CsInSe in C2/m by r²SCAN+D4 (remark: doubtful: it includes the strain energy of another functional's geometry) → formation energy from the elements -0.88 eV per atom
BaSrSeTe in R3m by AFQMC → cohesive energy per atom 4.331 eV per atom
MgNiO2 in Pmmm, -3% uniaxial strain along [001] by TASK → net spin moment 0.00 Bohr magnetons per atom
PtRhIrNb in Pmmm, #47 by PBEsol+SOC (remark: doubtful: it includes the strain energy of another functional's geometry) → formation energy from the elements -0.60 eV per atom
Hf<sub>2</sub>ZrS<sub>2</sub>Se<sub>4</sub> in C2/m, #12 by r²SCAN+rVV10 → hole eff. mass (directional harmonic avg.) 0.296 m₀
PoCl in C2/m, #12, (001)-plane biaxial strain: +2.25% by r²SCAN+rVV10 → V/N 31.5 Å³/atom
AlPGeS in P3m1, #156 by AFQMC → cohesive energy per atom 4.111 eV per atom
PbMg<sub>2</sub>GeAs<sub>4</sub> in I-4, #82 by r²SCAN (remark: without LO-TO splitting) → maximum zone-center phonon frequency (no LO-TO splitting) 303 cm^-1